- zircon (ZrSiO$_{4}$), Y$_\text{Zr}$-H$_\text{i}$ complex, charge -1, spin 1/2, about C1 symmetry, nucleus: O with 1 Si at 1.61 Å and 2 Zr at 2.16 to 2.20 Å, 2.16 Å from the atom with the most spin: PBEsol on HSE06 geometries (remark: this charge is never the stable one) isotropic ¹⁷O hyperfine constant A$_{iso}$ 5.31 MHz, axial component of the ¹⁷O hyperfine tensor, (A∥ − A$_{iso}$)/2 -1.07 MHz, local spin population from Voronoi analysis 0.029 electrons
- reaction of ReCl$_{5}$ with N$_{2}$H$_{4}$ to form Re(NH$_{2}$NH)Cl$_{4}$ and HCl in the gas phase: transition-state theory with Eckart tunneling on PBE0-D3(BJ)//ωB97X-D3(BJ) (remark: the same calculation in ωB97M-V missed its lab check on rates; overstated, as the saddle lies below the reactants; strong spin-orbit coupling is left out) decadic logarithm of the reaction rate constant in cm³ per molecule per second at 100 °C in the high-pressure limit -9.4, decadic logarithm of the reaction rate constant in cm³ per molecule per second at 200 °C in the high-pressure limit -9.6, decadic logarithm of the reaction rate constant in cm³ per molecule per second at 300 °C in the high-pressure limit -10.2, decadic logarithm of the reaction rate constant in cm³ per molecule per second at 400 °C in the high-pressure limit -10.7
- Ga dangling bond (backed by two As and one O) with added F near the interface of Al2O3 on Ga-terminated GaAs(001), 0.7 Å into the GaAs from interface 1, the upper cation-terminated (001) face of GaAs against Al2O3: HISS (remark: one site in one model; the site was built around H, so may be tight; a lower structure may be missing; the passivant also bonds to other atoms; not checked against measurements) passivation energy referenced to molecular F$_{2}$ (negative = exothermic, E$_{F}$ at mid-gap of GaAs) -4.69 eV, ΔE$_{r}$ of passivation by HF releasing 1/2 H$_{2}$ (ΔE$_{r}$ < 0 exothermic), E$_{F}$ = midgap of GaAs -1.65 eV
- AlH(CH$_{3}$)$_{2}$ on the Al-terminated (10-11) surface of Ni$_{2}$Al$_{3}$: optB88-vdW//rev-vdW-DF2 (remark: the same calculation in rev-vdW-DF2 missed its lab check on binding energies) harmonic free energy of adsorption at 10 Pa and 200 °C -0.60 eV, harmonic free energy of adsorption at 10 Pa and 300 °C -0.34 eV, harmonic free energy of adsorption at 10 Pa and 400 °C -0.09 eV
- monoclinic HfO2 in P21/c, C on O's site next to W on Hf's site, charge +1, spin 1/2, on the O site with 4 Hf at a mean 2.20 Å, about C1 symmetry, nucleus: O with 3 Hf at 2.15 to 2.29 Å and 1 W at 2.25 Å, 2.56 Å from the atom with the most spin: HSE06 (remark: this charge is never the stable one) ¹⁷O principal hyperfine coupling constant (smallest in magnitude) -12.0 MHz, ¹⁷O principal hyperfine coupling constant (middle by magnitude) -12.7 MHz, ¹⁷O principal hyperfine coupling constant (largest in magnitude) -28.5 MHz, core-polarization contribution to the ¹⁷O isotropic hyperfine coupling constant 4.03 MHz
- bare TiO$_{2}$ anatase (101) surface, surface Ti atom (bonded to 4 O, and to 2 F of the adsorbate; 0.8 Å below the adsorbate-free surface's top heavy atom) beside reacted NF3 (split into NO (with O from the slab, with no bond to the surface) and 3 × F (on Ti)), coverage 0.86 per nm²: r2SCAN+rVV10 (remark: other products may be lower) minimum Ti–O bond length 1.87 Å, max. Ti-O bond distance 1.97 Å, shortest surface–adsorbate Ti–F distance 1.95 Å, longest Ti–F bond length to the adsorbate 2.12 Å
- an O vacancy with added N near the interface of Al2O3 on Al0.25Ga0.75N(0001), 1.1 Å into the amorphous Al2O3 from interface 2, the N face, (000-1), of Al0.25Ga0.75N against Al2O3: r2SCAN (remark: one site in one model; a nearby site is lower; a lower state of another sort isn't counted; a lower structure may be missing; not checked against measurements) binding energy relative to an isolated N atom (positive if bound) with the Fermi level at the valence band maximum of Al$_{0.25}$Ga$_{0.75}$N 4.15 eV
- silicon, Cl$_\text{Si}$, charge 0, spin 1/2, about C1 symmetry, nucleus: Cl with 1 Si at 2.15 Å, part of the defect, 3.02 Å from the atom with the most spin: r2SCAN on HSE06 geometries (remark: may be spin-contaminated; the isotropic part lacks core polarization; in a test radical the isotropic part was over 25% off the all-electron value) isotropic part of the ³⁵Cl hyperfine interaction 25.2 MHz, A$_{aniso}$(³⁵Cl) (A∥ = A$_{iso}$ + 2A_aniso) 5.52 MHz
- Al(N(CH3)2)3Cl adsorbed on Al/Cu-terminated η2-CuAl(001) (axes b < c < a): RPBE//rev-vdW-DF2 (remark: the same calculation in rev-vdW-DF2 missed its lab check) formation energy (reference states: Al(s), CH$_{4}$(g), NH$_{3}$(g), HCl(g), H$_{2}$(g)) 3.84 eV
- vacant Si site near the interface of SiO$_{2}$ on 4H-SiC(11-20), 0.7 Å into the 4H-SiC from interface 2, at a site bonded to 3 C + 1 O: HSE06 (remark: one site in one model; the defect moves or rebonds away from this site; includes a wider rearrangement of the stack; its rebonding leaves an atom further out short of a bond; this method missed its lab check) fixed-geometry -1 → -2 level above the valence-band edge of 4H-SiC 3.26 eV, E$_{relax}$ after vertical transition (-1 → -2) 0.60 eV, ΔQ (-1/-2) 1.3 amu^½ Å
- hydroxylated α-cristobalite SiO$_{2}$(101) (single silanols, 4.9 OH/nm²), band of the Hf-S stretch of SH bonded to Hf (mixed with the torsion of SH bonded to Hf; one mode per cell) at the reacting site after the step O-HfBr3* + H2S → O-HfBr2(SH)* + HBr (earlier: HfBr4 binds at O-H and loses Br as HBr), 1.6 nm² cell: rev-vdW-DF2 (remark: such values missed their lab check in r2SCAN+rVV10; the product may have lower forms; less sure, as it couples to atoms that were held) ω$_{harm}$ 329 cm-1
- gallium nitride, F$_\text{N}$-Mn$_\text{Ga}$ complex, charge +1, spin 5/2, about Cs symmetry, nucleus: F with 3 Ga at 2.14 to 2.22 Å and 1 Mn at 2.29 Å, part of the defect, 2.29 Å from the atom with the most spin: HSE06 local spin population from Voronoi analysis 0.060 electrons, s-orbital spin population in the atom's PAW sphere 0.003 electrons, site-projected net spin of p character (PAW sphere) 0.020 electrons